1. CaBeSi [P63/mmc], (10-10) surface: r2SCAN E_vac − EF 3.5 eV